| compound | space group | case | expt. | theory | remark | result |
|---|---|---|---|---|---|---|
| huanzalaite (MgWO₄) | - | Zn_W, 1 in 4 | - | DD-r2SCANH | - | calculated electronic gap between occupied and empty levels 2.598 eV; total spin moment per cell 4 Bohr magnetons; largest atomic spin magnetic moment 0.869 Bohr magnetons |
| cuprite (Cu₂O) | - | - | a = 4.27 Å | r2SCAN meta-GGA | - | length of lattice vector a 4.246 Å |
| monoclinic Ti₁₀NiSnSb₄ | #5 | Ti_Sb[0], 32-atom cell | - | r2SCAN meta-GGA | - | average displacement of first-nearest-neighbor atoms away from the defect site -0.077 Å; maximum host-atom displacement Δr_max 0.245 Å |
| orthorhombic ScTaCo₂Bi₂ | #31 | - | - | HSE06 hybrid DFT | - | length of lattice vector a 4.290 Å; b 8.584 Å; lattice parameter c 6.075 Å; theoretical density 11.31 g/cm³; average nearest-neighbor distance ⟨dNN⟩ 2.531 Å; separation of the closest pair of atoms 2.404 Å |
| monoclinic Hf₄Nb₂C₃N₃ | #10 | v_Hf[0] (site 1 of 2), 24-atom cell | - | r2SCAN meta-GGA | - | average displacement of first-nearest-neighbor atoms away from the defect site 0.094 Å; maximum host-atom displacement Δr_max 0.120 Å |
| rhombohedral Ti₄Co₃ | #148 | Sc_Ti (next to 7 Co and 7 Ti), 1 in 16 | - | DFT (PBEsol) | - | DOS within ~0.4 eV of EF 1.153 states/eV per atom; spin polarization ratio near the Fermi energy 6.68 %; total spin moment per cell 4.673 Bohr magnetons; largest atomic spin magnetic moment 0.496 Bohr magnetons |
| orthorhombic TaMoS₃Se | #26 | - | - | rVV10 | - | calculated bandgap energy 0.0 eV |
| Rb2LiRhH6 | P-3m1 | (11-20) surface, 8.9 Å film | - | DFT-LDA | - | CBM depth below vacuum 2.3 eV |
| roterbärite (CuPdBiSe₃) | - | (0 1 0)-oriented surface, 7.9 Å film | - | HSE12 | - | calculated lowest direct band-gap energy E_dir 1.200 eV |
| hexagonal CaPtGa(11-20) surface | #187 | 10.7 Å film | - | r2SCAN+SOC | doubtful: it includes the strain energy of another functional's geometry | surface energy per unit area 1.1 J/m2 |
| monoclinic ScO₂(0 1 0) surface | #12 | 8.4 Å film | - | DFT (PBEsol) | - | surface energy per unit area 1.5 J/m2 |
| C54 TiSi₂ | #70 | Mg_Ti, 12.5% Mg | - | r2SCAN meta-GGA | - | DOS within ~0.4 eV of EF 0.343 states/eV per atom |